Crystal  Symmetry  lab value  Functional  Result
trigonal CdBrCl  P3m1, #156  -  r2SCAN+rVV10 shifted to the HSE06 gap  n(E ⊥ c) at 589 nm 1.99; refractive index at 589 nm for light polarized along c 1.95
monoclinic Fr3LiIrO4  C2/c, #15  -  DFT-r2SCAN  average QTAIM atomic volume of Fr 35.8 Å3; average QTAIM atomic volume of Li 3.1 Å3; average QTAIM atomic volume of Ir 19.7 Å3; average QTAIM atomic volume of O 16.5 Å3
monoclinic Pd2Pt8Cu  C2/m, #12  -  DFT-r2SCAN  CIELAB lightness 89; CIELAB a* 0.00; color parameter b* 3; chroma (C*_ab) 3
rhombohedral ZnPtF6  R-3, #148  density 6.31 g/cm³ (LiSbF6 type, powder)  DFT-r2SCAN  shear modulus μ 27.0 GPa; Young's modulus (Y) 66.7 GPa; transverse contraction ratio 0.23; calculated density 6.32 g/cm3; inverse volume compressibility 38.7 GPa; universal elastic anisotropy index 2.6